Computed values

Cd2Ge2AsP3 (C2) was studied in Boltzmann equation in r²SCAN, where its Wigner coherence term as a fraction of the total lattice thermal conductivity at 300 K (r2SCAN, Boltzmann transport) equals 0.51 %, its ratio of maximum to minimum directional lattice thermal conductivity at 300 K from the Boltzmann transport equation with the r2SCAN functional equals 1.14, its smallest principal value of the lattice thermal conductivity tensor at 300 K from the Boltzmann transport equation with r²SCAN equals 9.85 W/(m·K), its average phonon linewidth-to-frequency ratio at 300 K from the Boltzmann transport equation with r2SCAN equals 0.83 % and its average κL at 300 K (BTE, r2SCAN) equals 10.52 W/(m·K). SrPd2Ag3 (#191) was studied in DFT-r2SCAN, where its formation energy equals -0.33 eV per atom.